DFT results

According to PBEsol, Sr3Al2Si2 in Immm has a G-modulus of 33 GPa and an E of 79 GPa.
At the r2SCAN level, N2 Ti3 in Immm shows a G-modulus of 132 GPa and an E of 330 GPa.
According to r²SCAN+rVV10, Cd(SH)I in P63mc has a G-modulus of 10 GPa and an E of 26 GPa.
According to r2SCAN, BaMnBiF in P4/nmm has a G-modulus of 24 GPa and an E of 61 GPa.
According to r2SCAN, Ge1 Pd1 Y2 in P2₁/m has a G-modulus of 44 GPa and an E of 113 GPa.
At the r2SCAN level, YNiSi in P4/nmm shows a G-modulus of 54 GPa and an E of 137 GPa.
At the r2SCAN level, Co1 Sn1 U1 in P6̄2m shows a G-modulus of 57 GPa and an E of 146 GPa.
According to LDA, Hf1 Mo1 Sb4 in Cm has a G-modulus of 70 GPa and an E of 173 GPa.
According to r2SCAN, B2 Ti2 Zn1 in P6̄m2 has a G-modulus of 46 GPa and an E of 126 GPa.
At the r2SCAN level, Mg5 O6 V1 in C2/m shows a G-modulus of 129 GPa and an E of 308 GPa.
At the r2SCAN level, Mn1 Se4 Sn1 Tl2 in I4̄2m shows a G-modulus of 13 GPa and an E of 35 GPa.
According to r2SCAN, Ge2 Hf1 O6 in P4₂/mnm has a G-modulus of 128 GPa and an E of 326 GPa.
According to r2SCAN, Ca1 Ru1 Si2 in P2₁/m has a G-modulus of 58 GPa and an E of 148 GPa.
According to r²SCAN+rVV10, Ga2 Mg2 S5 in P3̄m1 has a G-modulus of 27 GPa and an E of 68 GPa.
According to r²SCAN+U, Al1 O3 V1 in R3̄ has a G-modulus of 115 GPa and an E of 297 GPa.
According to r²SCAN+rVV10, In2 Si1 Te6 in C2/c has a G-modulus of 11 GPa and an E of 26 GPa.
According to r2SCAN, Ca3Ga2Ge4O14 in P321 has a G-modulus of 50 GPa and an E of 132 GPa.
At the r2SCAN level, Cu2 Na1 O2 in Pnma shows a G-modulus of 36 GPa and an E of 93 GPa.
According to r²SCAN+U, Ga2 Mn3 O8 in C2/m has a G-modulus of 72 GPa and an E of 190 GPa.
According to r2SCAN, BaPtSi in P213 has a G-modulus of 31 GPa and an E of 83 GPa.
At the r²SCAN+D4 level, Ti1 W5 in Cmmm shows a G-modulus of 113 GPa and an E of 300 GPa.
According to r²SCAN+D4, S4 Se2 Ti3 in C2/m has a G-modulus of 26 GPa and an E of 62 GPa.
According to r²SCAN+rVV10, Sb2 Sr1 in P2₁/m has a G-modulus of 21 GPa and an E of 53 GPa.
At the r²SCAN+rVV10 level, Hg4 Mg1 Se5 in I4̄ shows a G-modulus of 13 GPa and an E of 37 GPa.